compound  symmetry  case  method  theoretical bandgap energy [eV]
monoclinic Ba4Si3Ge9  Cm  -  HSE12s  0.00
tetragonal BiMgCa  I4/mmm  (100) facet, 4.5 Å thin film  v2-sregTM  0.30
trigonal BiCdCsBr6  P312  -  r²SCAN  3.97
monoclinic Zn4Cd2Mg6Te9S3  Pm  -  HSE06  1.26
HfTaNb  P3m1  (11-20) surface, 9.4 Å film  r²SCAN  0.00
monoclinic ZnCdS2  Cm  -  HSE06  2.52
tetragonal ReLaK2N4  I-4  (100) facet, 15.2 Å thin film  r2SCAN+SOC  2.30
tetragonal AlNiNO  P4/nmm  (101) facet, 6.3 Å thin film  r²SCAN  0.00
Y5Cu4Al  P4/mmm  (110) surface, 4.9 Å film  PBEsol  0.00
Nb4Cr3  P6/mmm  -  PBEsol  0.00
tetragonal CaRbCl3  P4/mbm  (101) facet, 6.5 Å thin film  HSE12  5.97
Sn3Se2S4  -  isolated sheet  PBEsol+D3(BJ)  1.23
monoclinic Ga2Sr2Ge  C2/m  -  r²SCAN  0.00
monoclinic Cu5Sb  C2/m  -  HSE06  0.00
tetragonal AgSc4Mg  P4/mmm  (101) facet, 12.6 Å thin film  HSE12  0.00
tetragonal LiNaS2  I-4m2  -  HSE06  2.51